Computed values

| compound | case | theory | remark | smallest-magnitude principal value of the ²⁹Si hyperfine tensor [MHz] | ²⁹Si principal hyperfine coupling constant (intermediate in magnitude) [MHz] | ²⁹Si principal hyperfine coupling constant of largest magnitude [MHz] |
|---|---|---|---|---|---|---|
| c-silicon | Pt_Si–Liᵢ complex, charge -1, spin 1, about Cs symmetry, nucleus: Si with 4 Si at 2.35 to 2.36 Å, 3.82 Å from the atom with the most spin, mean of 2 alike | DFT-HSE06 | the ground state is unsure; sensitive to the k-mesh; rough, as it's sensitive to the k-mesh; the isotropic part lacks core polarization | -13.2 | -13.8 | -18.5 |